crystal & system & theory & remark & result \\
\hline
V_O + H near the interface of a-HfO$_2$ on a-In$_3$GaZn$_2$O$_8$ & at a depth of 0.1 Å in amorphous HfO$_2$ from interface 1 & hybrid DFT (HSE06) & one site in one model; the passivant doesn't stay bonded at the defect & net spin polarization N↑ − N↓ in charge state +1 0.00 Bohr magnetons; shortest bond distance from the H atom, to a neighbouring O, charge state +1 0.964 Å; atomic charge of H in the intrinsic atomic orbital basis, charge state +1 0.35 e \\
interstitial-type O defect near the boundary of non-crystalline HfO$_2$ on non-crystalline SiO$_2$ & 1.8 Å into the amorphous HfO2 from interface 2, bonded to 4 Hf at charge +2, bonded to 2 Hf + 1 Si at charge -2 & hybrid DFT (HSE06) & one site in one model; the defect moves or rebonds away from this site & net spin polarization N↑ − N↓ in charge state +2 0.00 Bohr magnetons; shortest bond distance from the O atom, to a neighbouring Hf, charge state +2 2.127 Å; atomic charge of O in the intrinsic atomic orbital basis, charge state +2 -0.85 e \\
near-interfacial C_i defect in the SiO$_2$-on-4H-SiC(1$\bar{1}$00) structure & within the a-SiO$_2$ film, 5.7 Å away from interface no. 1, (1 O, 1 Si)-coordinated at net charge +2, (1 O, 2 Si)-coordinated at net charge -2 & hybrid DFT (HSE06) & one site in one model; the defect moves or rebonds away from this site & net spin polarization N↑ − N↓ in charge state -2 0.00 Bohr magnetons; shortest bond distance from the C atom, to a neighbouring O, charge state -2 1.51 Å; atomic charge of C in the intrinsic atomic orbital basis, charge state -2 -0.87 e \\
In on S's site in free-standing monolayer 2H-WS2 & - & hybrid DFT (HSE06) & such sites, shapes and spins missed their lab check & net spin magnetic moment (q = -1) 2 Bohr magnetons; d$_{min}$(In–W) in charge state -1 3.27 Å; Bader charge of the In atom in charge state -1 0.46 e \\
an O vacancy near the interface of amorphous Al2O3 on amorphous InGa3Zn2O8 & 6.5 Å into the amorphous InGa3Zn2O8 from interface 2, at a site bonded to 1 Ga + 2 In + 1 Zn & hybrid DFT (HSE06) & one site in one model & net spin polarization N↑ − N↓ in charge state 0 0.00 Bohr magnetons; closest Ga···Zn approach across the vacancy at charge state 0 2.56 Å \\
an O vacancy with added N near the interface of amorphous Al2O3 on amorphous InGaZn4O7 & 0.2 Å into the amorphous InGaZn4O7 from interface 2 & hybrid DFT (HSE06) & one site in one model & net spin polarization N↑ − N↓ in charge state 0 1 Bohr magnetons; shortest bond distance from the N atom, to a neighbouring Al, charge state 0 1.899 Å; atomic charge of N in the intrinsic atomic orbital basis, charge state 0 -0.87 e; peak single-atom spin from Hirshfeld population analysis, on N, in the 0 charge state 0.77 Bohr magnetons \\
V_O + H near the interface of a-HfO$_2$ on a-InGaZn$_4$O$_7$ & at a depth of 1.0 Å in amorphous HfO$_2$ from interface 1 & hybrid DFT (HSE06) & one site in one model; the passivant doesn't stay bonded at the defect; its depth differs with its charge & net spin polarization N↑ − N↓ in charge state +3 0.00 Bohr magnetons; shortest bond distance from the H atom, to a neighbouring O, charge state +3 0.983 Å; atomic charge of H in the intrinsic atomic orbital basis, charge state +3 0.36 e \\
Si dangling bond (backed by three O) with added CH3 near the interface of SiO2 on Si(001) & at a depth of 3.1 Å in amorphous SiO$_2$ from interface 1 & hybrid DFT (HSE06) & one site in one model & net spin polarization N↑ − N↓ in charge state 0 0.00 Bohr magnetons \\
an adatom of Ti on free-standing monolayer MoS2 (2H) under 4% biaxial tension & - & hybrid DFT (HSE06) & such sites, shapes and spins missed their lab check & net spin magnetic moment (q = +2) 2 Bohr magnetons; d$_{min}$(Ti–S) in charge state +2 2.45 Å; vertical height of Ti above the outermost atomic layer of the monolayer, charge state +2 1.52 Å; Bader charge of the Ti atom in charge state +2 1.43 e; d$_{min}$(Ti–S) in charge state +1 2.44 Å; vertical height of Ti above the outermost atomic layer of the monolayer, charge state +1 1.47 Å \\
an O vacancy near the interface of orthorhombic Hf0.5Zr0.5O2(100) on amorphous SiO2 & 4.6 Å into the amorphous SiO2 from interface 2, at a site bonded to 2 Si & hybrid DFT (HSE06) & one site in one model & net spin polarization N↑ − N↓ in charge state +2 0.00 Bohr magnetons; closest Si–Si distance across the vacancy at charge +2 5.26 Å \\
interstitial-type H defect near the boundary of non-crystalline ZrO$_2$ on non-crystalline Al$_2$O$_3$ & distance to interface 2 = 5.8 Å, in a-ZrO$_2$, CN(O) = 1 at q = +1, CN(Zr) = 2 at q = -1 & hybrid DFT (HSE06) & one site in one model & net spin polarization N↑ − N↓ in charge state +1 0.00 Bohr magnetons; shortest bond distance from the H atom, to a neighbouring O, charge state +1 0.977 Å; atomic charge of H in the intrinsic atomic orbital basis, charge state +1 0.38 e \\
interstitial H near the interface of SiO$_2$ on the polar faces of Al$_{0.25}$Ga$_{0.75}$N & 4.8 Å into the Al0.25Ga0.75N from interface 2, the N face, (000-1), of Al0.25Ga0.75N against SiO2, bonded to 1 N at charge +1, bonded to 2 Al + 1 Ga at charge -1 & hybrid DFT (HSE06) & one site in one model & net spin polarization N↑ − N↓ in charge state -1 0.00 Bohr magnetons; shortest bond distance from the H atom, to a neighbouring Al, charge state -1 1.731 Å; atomic charge of H in the intrinsic atomic orbital basis, charge state -1 -0.29 e \\